DFT results

The Pd_{Mo} defect in MoP (P-6m2) was studied in RPBE on r²SCAN geometries (remark: not checked against measurements), where its solution energy (against bulk Pd and bulk Mo) equals 1.65 eV.

Within PBEsol on rescaled r²SCAN geometries, the S_{i} defect in RhSi (Pnma) (most stable site, S next to 1 Si and 3 Rh, host Si displaced off the lattice sites, S taken from S2 gas) (remark: not checked against measurements) is found to have a solution energy (without zero-point energy) of 2.91 eV and a solution energy (with zero-point energy from r2SCAN) of 2.97 eV.

Within PBEsol on rescaled r²SCAN geometries, C trapped at a vacancy of Al in Ru2Al3 (I4/mmm) (the lowest of the inequivalent Al sites, C next to 4 Ru and 1 Al, including the vacancy's formation, C taken from diamond, removed Al referred to the pure element) (remark: not checked against measurements) is found to have a solution energy (without zero-point energy) of 2.50 eV.

an extra Be atom in fluorosilicate glass (SiOF) with 7% F (charge 0, mean over cells' lowest sites) was studied in r²SCAN+rVV10 on r²SCAN geometries (remark: not checked against measurements; the glass is a bond-switching model), where its solution energy (against bulk Be) equals 0.59 eV and its solution energy (against a free Be atom) equals -3.29 eV.

Within RPBE on r²SCAN geometries, the Au_{C} defect in AlTi2C (P6_3/mmc) (remark: not checked against measurements) is found to have a solution energy (against bulk Au and diamond) of 5.96 eV.

P at a vacancy trap on the Ti sublattice of Ti2N (P4_2/mnm) (P next to 5 Ti and 1 N, host N displaced off the lattice sites, including the vacancy's formation, P taken from PH3 with release of H2, removed Ti referred to the pure element) was studied in PBEsol on rescaled r²SCAN geometries (remark: not checked against measurements), where its solution energy (without zero-point energy) equals 3.23 eV and its solution energy (with zero-point energy from r2SCAN) equals 3.06 eV.

Within HSE06 on r²SCAN geometries, an additional cobalt atom in the amorphous Si4O5N2 matrix (charge 0, mean over cells' lowest sites) (remark: not checked against measurements; a learned potential made the glass; charge or spin leaves the guest in some cells; an electronic state is unsure) is found to have a solution energy (against a free Co atom) of -1.94 eV.

Within PBEsol on r²SCAN geometries, Sb on Cu's site in Cu (Fm-3m) (remark: not checked against measurements) is found to have a solution energy (against bulk Sb) of 0.75 eV.

Within r²SCAN+rVV10 on r²SCAN geometries, an interstitial Hf impurity in hydrogenated silicon nitride dielectric (amorphous SiN:H, [H] = 20 at.%) (charge +2, Fermi level at mid-gap, mean over cells' lowest sites) (remark: not checked against measurements; the glass is a bond-switching model) is found to have a solution energy (against bulk Hf) of 0.39 eV and a solution energy (against a free Hf atom) of -6.30 eV.

Within DFT (r2SCAN), the Y_{Si} defect in ZrSi2 (Cmcm) (the lowest of the inequivalent sites) (remark: not checked against measurements) is found to have a solution energy (against bulk Y and bulk Si) of 1.96 eV.

Within optB86b-vdW on r²SCAN geometries, the Ge_{N} defect in V2N (P-31m) (the lowest of the inequivalent sites) (remark: not checked against measurements) is found to have a solution energy (against bulk Ge and N2) of 6.44 eV.

Within PBEsol on r²SCAN geometries, the Ga_{Si} defect in TiSi (Pnma) (rich limits set by the pure elements or spontaneous vacancies, ignoring other compounds) (remark: not checked against measurements) is found to have a solution energy (Ti-rich, Ga from bulk Ga) of -1.04 eV and a solution energy (Si-rich, Ga from bulk Ga) of 0.66 eV.

P at a vacancy trap on the N sublattice of ZrN (Fm-3m) (P next to 6 Zr, including the vacancy's formation, P taken from PH3 with release of H2, removed N referred to the pure element) was studied in r²SCAN+rVV10 on rescaled r²SCAN geometries (remark: not checked against measurements), where its solution energy (without zero-point energy) equals 3.32 eV and its solution energy (with zero-point energy from r2SCAN) equals 3.17 eV.

Ta on Si's site in Pd2Si (P-62m) (the lowest of the inequivalent sites) was studied in RPBE on r²SCAN geometries (remark: not checked against measurements), where its solution energy (against bulk Ta and bulk Si) equals 1.66 eV.

Within RPBE on r²SCAN geometries, the Ge_{Zr} defect in ZrC (Fm-3m) (remark: not checked against measurements) is found to have a solution energy (against bulk Ge and bulk Zr) of 6.43 eV.

The Y_{Mo} defect in MoC (P-6m2) was studied in DFT (r2SCAN) (remark: not checked against measurements), where its solution energy (against bulk Y and bulk Mo) equals 3.40 eV.

Within DD-PBE0 on r²SCAN geometries, an additional tungsten atom in the amorphous GeS2 matrix (charge 0, mean over cells' lowest sites) (remark: not checked against measurements; a learned potential made the glass; the guest binds to a flaw of the glass in some cells) is found to have a solution energy (against a free W atom) of -8.57 eV.

One Ar atom in SnO2 (amorphous) (at one cell's lowest site, centred 2.71 Å from the nearest atom of the undisturbed glass, closest contact Ar to O 2.81 Å) was studied in r²SCAN on r²SCAN+rVV10 geometries (remark: not checked against measurements; a learned potential made the glass), where its solution energy (from the free gas, negative if bound) equals 0.39 eV.

P trapped at a vacancy of Ta in TaSi2 (P6222) (P next to 7 Si and 2 Ta, including the vacancy's formation, P taken from P2 gas, removed Ta referred to the pure element) was studied in RPBE on rescaled r²SCAN geometries (remark: not checked against measurements), where its solution energy (without zero-point energy) equals 3.42 eV and its solution energy (with zero-point energy from r2SCAN) equals 3.44 eV.

Within RPBE on r²SCAN geometries, an extra B atom in amorphous Ti42C17N41 (relaxed from the largest voids, mean over sites) (remark: not checked against measurements; a learned potential made the glass) is found to have a solution energy (against bulk B) of -0.03 eV.

Within RPBE on r²SCAN geometries, the Cd_{N} defect in TiN (Fm-3m) (rich limits set by the pure elements or spontaneous vacancies, ignoring other compounds) (remark: not checked against measurements) is found to have a solution energy (Ti-rich, Cd from bulk Cd) of 7.37 eV and a solution energy (N-rich, Cd from bulk Cd) of 9.14 eV.

The Be_{W} defect in WC (P-6m2) (rich limits set by the pure elements or spontaneous vacancies, ignoring other compounds) was studied in DFT (r2SCAN) (remark: not checked against measurements; may not be converged with the cell's size), where its solution energy (W-rich, Be from bulk Be) equals 4.70 eV and its solution energy (C-rich, Be from bulk Be) equals 4.23 eV.

The Pt_{C} defect in Mo2C (Pbcn) was studied in PBEsol on r²SCAN geometries (remark: not checked against measurements), where its solution energy (against bulk Pt and diamond) equals 5.44 eV.

interstitial Ni in borosilicate glass at 4 B : 15 Si (charge 0, mean over cells' lowest sites) was studied in PBEsol on r²SCAN geometries (remark: not checked against measurements; the glass is a bond-switching model), where its solution energy (against bulk Ni) equals 3.19 eV and its solution energy (against a free Ni atom) equals -2.27 eV.

Within DFT (r2SCAN), Mo on Ni's site in Ni3Si (Pm-3m) (rich limits set by the pure elements or spontaneous vacancies, ignoring other compounds) (remark: not checked against measurements) is found to have a solution energy (Ni-rich, Mo from bulk Mo) of 1.71 eV and a solution energy (Si-rich, Mo from bulk Mo) of 1.13 eV.

an additional iridium atom in the amorphous La2Hf2O7 matrix (charge 0, mean over cells' lowest sites) was studied in HSE06 on r²SCAN geometries (remark: not checked against measurements; a learned potential made the glass), where its solution energy (against a free Ir atom) equals -3.30 eV.

Within DFT (r2SCAN), interstitial N in W2C (P-31m) (most stable site, N takes a site of C and pushes that atom out, N next to 6 W, host C displaced off the lattice sites, N taken from N2 gas) (remark: not checked against measurements; the lowest interstitial has a host atom off its site, which may take a high barrier to reach; in the undisturbed crystal it would dissolve less, bind to vacancies more strongly and perhaps move faster) is found to have a solution energy (without zero-point energy) of 0.95 eV and a solution energy (with zero-point energy) of 0.97 eV.

Within PBEsol on r²SCAN geometries, an additional palladium atom in the amorphous Ru37Ta37N26 matrix (relaxed from the largest voids, mean over sites) (remark: not checked against measurements; a learned potential made the glass) is found to have a solution energy (against bulk Pd) of 0.62 eV.

Within DFT (r2SCAN), an extra Sn atom in amorphous Ta3N5 (charge +2, Fermi level at mid-gap, mean over cells' lowest sites) (remark: not checked against measurements; a learned potential made the glass) is found to have a solution energy (against bulk Sn) of -0.71 eV and a solution energy (against a free Sn atom) of -3.84 eV.

an additional tungsten atom in the amorphous Si4O5N2 matrix (charge +2, Fermi level at mid-gap, mean over cells' lowest sites) was studied in DD-PBE0 on r²SCAN geometries (remark: not checked against measurements; a learned potential made the glass), where its solution energy (against a free W atom) equals -2.07 eV.

Within PBEsol on r²SCAN geometries, the Mn_{Al} defect in AlMo3 (Pm-3n) (remark: not checked against measurements) is found to have a solution energy (against bulk Mn and bulk Al) of 1.46 eV.

an additional gold atom in the amorphous HfO2 matrix (charge +2, Fermi level at mid-gap, mean over cells' lowest sites) was studied in r²SCAN+rVV10 on r²SCAN geometries (remark: not checked against measurements; a learned potential made the glass; the glass settled further in some cells), where its solution energy (against bulk Au) equals 3.61 eV and its solution energy (against a free Au atom) equals -0.21 eV.